Calculated properties

Within harmonic transition-state theory on RPBE//rev-vdW-DF2, CH3CH2CH2* dissociation to CH3CHCH2* and H* on the Mo/N termination of β-Mo2N(001) is found to have a log10 of the forward rate constant in s⁻¹ (200 °C) of 7.5, a log10 of the forward rate constant in s⁻¹ (300 °C) of 8.4, a log10 of the forward rate constant in s⁻¹ (400 °C) of 9.1 and a log10 of the backward rate constant in s⁻¹ (300 °C, per site at unit coverages) of 9.1. the formation of adsorbed 1,3-cyclohexadiene and H* from cyclo[CH2CH2CH2CHCHCH]* on Rh(111) (chd: 1,3-cyclohexadiene) was studied in harmonic transition-state theory on rev-vdW-DF2 (remark: this method missed its lab check on barriers), where its log10 of the forward rate constant in s⁻¹ (200 °C) equals 8.7, its log10 of the forward rate constant in s⁻¹ (300 °C) equals 9.4, its log10 of the forward rate constant in s⁻¹ (400 °C) equals 10.0 and its log10 of the backward rate constant in s⁻¹ (300 °C, per site at unit coverages) equals 6.7. the reaction cyclo[CH2CH2CH2CHCH]* → cyclo[CH2CH2CHCHCH]* + H* on Si-terminated Mo3Si(110) was studied in harmonic transition-state theory on rev-vdW-DF2 (remark: this method missed its lab check on barriers), where its log10 of the forward rate constant in s⁻¹ (200 °C) equals 6.5, its log10 of the forward rate constant in s⁻¹ (300 °C) equals 7.7, its log10 of the forward rate constant in s⁻¹ (400 °C) equals 8.5, its log10 of the backward rate constant in s⁻¹ (300 °C, per site at unit coverages) equals 9.0 and its log10 of the reaction probability per collision from the gas (300 °C) equals -3.1. Ir(acac)3* decomposition to Ir(CH3C(O)CC(CH3)O)(acac)2* and H* over Ir(211) (acac: acetylacetonate) was studied in harmonic transition-state theory on rev-vdW-DF2 (remark: this method missed its lab check on barriers), where its log10 of the forward rate constant in s⁻¹ (200 °C) equals 6.8, its log10 of the forward rate constant in s⁻¹ (300 °C) equals 7.7, its log10 of the forward rate constant in s⁻¹ (400 °C) equals 8.3, its log10 of the backward rate constant in s⁻¹ (300 °C, per site at unit coverages) equals -7.6 and its log10 of the reaction probability per collision from the gas (300 °C) equals 0.0. Within harmonic transition-state theory on optB88-vdW//rev-vdW-DF2, the reaction H2* → 2 H* on Ru(0001) precovered with 1.9 PhEt per nm² (1.59 nm² cell, PhEt: ethylbenzene) (remark: the same calculation in rev-vdW-DF2 missed its lab check on clean surfaces' barriers; an adsorbed state may be short-lived) is found to have a log10 of the forward rate constant in s⁻¹ (200 °C) of 12.3, a log10 of the forward rate constant in s⁻¹ (300 °C) of 12.4 and a log10 of the forward rate constant in s⁻¹ (400 °C) of 12.5. Within harmonic transition-state theory on r2SCAN+rVV10//rev-vdW-DF2, the reaction CH3C(C)CH* → CH3CCH* + C* on Al/Co-terminated CoAl(110) (remark: the same calculation in rev-vdW-DF2 missed its lab check on barriers; the slab's lower magnetic state isn't used) is found to have a log10 of the forward rate constant in s⁻¹ (200 °C) of 7.0, a log10 of the forward rate constant in s⁻¹ (300 °C) of 8.0, a log10 of the forward rate constant in s⁻¹ (400 °C) of 8.8 and a log10 of the backward rate constant in s⁻¹ (300 °C, per site at unit coverages) of 1.5. *Al(CH3)2ClF → *Al(CH3)2Cl + *F on Al3Ta(110) (Al-terminated) was studied in harmonic transition-state theory on optB88-vdW//rev-vdW-DF2 (remark: the same calculation in rev-vdW-DF2 missed its lab check on barriers; the barrier may be too low, as DFT didn't follow the whole path), where its log10 of the forward rate constant in s⁻¹ (200 °C) equals 1.1, its log10 of the forward rate constant in s⁻¹ (300 °C) equals 3.1, its log10 of the forward rate constant in s⁻¹ (400 °C) equals 4.5 and its log10 of the backward rate constant in s⁻¹ (300 °C, per site at unit coverages) equals 7.1. Within harmonic transition-state theory on RPBE//rev-vdW-DF2, the reaction Mo(CO)6* → Mo(CO)5* + CO* on Si-terminated tetragonal MoSi2(112) precovered with 2.4 Cl per nm² (1.65 nm² cell) (remark: the reactant is unbound in this method, so this means little) is found to have a log10 of the forward rate constant in s⁻¹ (200 °C) of -6.6, a log10 of the forward rate constant in s⁻¹ (300 °C) of -3.6 and a log10 of the forward rate constant in s⁻¹ (400 °C) of -1.5. Within harmonic transition-state theory on RPBE//rev-vdW-DF2, the reaction Al(N(CH3)2)(CH3)* → Al(N(CH3)2)* + CH3* on Mo(111) is found to have a log10 of the forward rate constant in s⁻¹ (200 °C) of 10.6, a log10 of the forward rate constant in s⁻¹ (300 °C) of 11.2, a log10 of the forward rate constant in s⁻¹ (400 °C) of 11.6 and a log10 of the backward rate constant in s⁻¹ (300 °C, per site at unit coverages) of 10.5. the reaction CH2N* → HCN* + H* on Si-terminated NbSi2(10-12) was studied in harmonic transition-state theory on r2SCAN+rVV10//rev-vdW-DF2 (remark: the same calculation in rev-vdW-DF2 missed its lab check on barriers; the surface itself rearranges), where its log10 of the forward rate constant in s⁻¹ (200 °C) equals 0.5, its log10 of the forward rate constant in s⁻¹ (300 °C) equals 2.7 and its log10 of the forward rate constant in s⁻¹ (400 °C) equals 4.3. the reaction CO2* → CO* + O* on Ni/Si-terminated NiSi(010) (axes b < a < c) was studied in harmonic transition-state theory on r2SCAN+rVV10//rev-vdW-DF2 (remark: the same calculation in rev-vdW-DF2 missed its lab check on barriers), where its log10 of the forward rate constant in s⁻¹ (200 °C) equals 6.7, its log10 of the forward rate constant in s⁻¹ (300 °C) equals 7.9, its log10 of the forward rate constant in s⁻¹ (400 °C) equals 8.7, its log10 of the backward rate constant in s⁻¹ (300 °C, per site at unit coverages) equals 1.6 and its log10 of the reaction probability per collision from the gas (300 °C) equals 0.0. Within harmonic transition-state theory on optB88-vdW//rev-vdW-DF2, the reaction Ti(CH3)2Cp2* → Ti(cyclo[CCHCHCHCH])(CH3)2(Cp)* + H* on Si-terminated C54-TiSi2(111) precovered with 17.6 Ti per nm² (1.82 nm² cell) (remark: the same calculation in rev-vdW-DF2 missed its lab check on clean surfaces' barriers; the program warned about an electronic state; it may split as it lands; the barrier may be too low, as DFT didn't follow the whole path; may be too fast, as any rise to the separated fragments isn't counted) is found to have a log10 of the forward rate constant in s⁻¹ (200 °C) of 13.0, a log10 of the forward rate constant in s⁻¹ (300 °C) of 13.1 and a log10 of the forward rate constant in s⁻¹ (400 °C) of 13.1.